Computed values

Compound & Space group & Case & Method & Result \\
\hline
ZnBa2F6 & No. 139 & under biaxial strain of -2% in the (110) plane & HSE06 & a-axis lattice constant 4.141 Å; c-axis length 15.88 Å; mass density 5.540 g cm⁻³; avg. NN distance rNN 2.260 Å; minimum first-shell coordination distance d_min of Zn 1.943 Å; maximum distance from Zn to its first-shell neighbors 2.071 Å \\
Ge5Se7 & C2/m & - & r2SCAN & a-axis lattice constant 12.88 Å; unit-cell edge length b 3.722 Å; c-axis length 12.43 Å; mass density 5.209 g cm⁻³; avg. NN distance rNN 2.556 Å; interaxial angle β in the conventional cell 101.4 ° \\
MnMg2PN4 & No. 42 & - & PBEsol & a-axis lattice constant 6.323 Å; unit-cell edge length b 6.323 Å; c-axis length 8.807 Å; mass density 3.595 g cm⁻³; avg. NN distance rNN 1.800 Å \\
MnSrO3 & No. 167 & spin-unpolarized & PBEsol & a-axis lattice constant 5.293 Å; c-axis length 12.96 Å; mass density 6.036 g cm⁻³; avg. NN distance rNN 2.026 Å \\
HfMnCoPt & Pmmm & -0.5% biaxial strain in the (001) plane & PBEsol & a-axis lattice constant 3.642 Å; unit-cell edge length b 3.848 Å; c-axis length 4.066 Å; mass density 14.20 g cm⁻³; avg. NN distance rNN 2.649 Å; minimum first-shell coordination distance d_min of Mn 2.649 Å \\
PdTiSi2 & No. 123 & under biaxial strain of -1% in the (001) plane & r2SCAN & a-axis lattice constant 3.940 Å; c-axis length 3.584 Å; mass density 6.281 g cm⁻³; avg. NN distance rNN 2.663 Å; minimum first-shell coordination distance d_min of Ti 2.663 Å; maximum distance from Ti to its first-shell neighbors 2.786 Å \\
AlGaZnS4 & No. 82 & under biaxial strain of -1.2% in the (001) plane & r2SCAN & a-axis lattice constant 5.239 Å; c-axis length 10.50 Å; mass density 3.345 g cm⁻³; avg. NN distance rNN 2.271 Å; minimum first-shell coordination distance d_min of Zn 2.333 Å; maximum distance from Zn to its first-shell neighbors 2.333 Å \\
IrBa3O6 & No. 12 & under biaxial strain of +1.2% in the (010) plane & HSE06 & a-axis lattice constant 10.59 Å; unit-cell edge length b 6.007 Å; c-axis length 6.373 Å; mass density 6.860 g cm⁻³; avg. NN distance rNN 2.145 Å; minimum first-shell coordination distance d_min of Ir 1.936 Å \\